Calculated properties

CaPt3B (P-6m2), N(B), on 1 of 6 sublattice sites | r2SCAN | substitution energy: 4.6 eV
Ni7Zn (Fm-3m) | HSE06 (remark: doubtful: the cells may be in different spin or electronic states, so their differences needn't come from the stated change) | largest spin moment on one atom: 1.106 μB
Rb2TeBr6 (I4/m), S substituting for Br (1-fold site), 1 in 24 | HSE06 (remark: doubtful: it includes the strain energy of another functional's geometry) | substitution energy: 2.2 eV
stannite Cu2CdSnSe4 (I-42m) | PBEsol+D3(BJ) | calculated widest gap near the Fermi level: 0.436 eV | calculated gap between filled and empty levels: 0.000 eV [experimental value: band gap = 0.9 eV]